SevenNet-0 (machine-learned potential) run on trigonal cobalt gallium germanide Co2Ga2Ge (#164) (remark: without LO-TO splitting) finished: maximum zone-center phonon frequency (no LO-TO splitting) = 238 cm⁻¹
MACE-MPA-0 (machine-learned potential) run on tetragonal Cu2GeMgTe4 (#121), +3% biaxial strain parallel to (001) (remark: without LO-TO splitting) finished: maximum zone-center phonon frequency (no LO-TO splitting) = 212 cm⁻¹
SevenNet-0 (machine-learned potential) run on cubic Ba2InO6Sb (#225) (remark: without LO-TO splitting) finished: maximum zone-center phonon frequency (no LO-TO splitting) = 706 cm⁻¹
GGA-PBEsol run on CuZn2Ge (Pmm2) (remark: without LO-TO splitting) finished: maximum zone-center phonon frequency (no LO-TO splitting) = 214 cm⁻¹
MACE-MPA-0 (machine-learned potential) run on monoclinic Cu2MgOSe3Sn (#8) (remark: without LO-TO splitting) finished: maximum zone-center phonon frequency (no LO-TO splitting) = 464 cm⁻¹
GGA-PBEsol run on rhombohedral scandium lead titanium oxide Sc2PbTiO6 (#146), +2.4% biaxial strain parallel to (0001) (remark: without LO-TO splitting) finished: maximum zone-center phonon frequency (no LO-TO splitting) = 645 cm⁻¹
MACE-MPA-0 (machine-learned potential) run on monoclinic CSiSn (#8), keeping the GeSiC lattice (remark: doubtful: it relaxed to a cell whose proportions differ from the given one's by over 8%; without LO-TO splitting) finished: maximum zone-center phonon frequency (no LO-TO splitting) = 1153 cm⁻¹
GGA-PBEsol run on WInO4 (Cmmm), +3% biaxial strain in the (001) plane, other dimensions held (remark: without LO-TO splitting) finished: maximum zone-center phonon frequency (no LO-TO splitting) = 680 cm⁻¹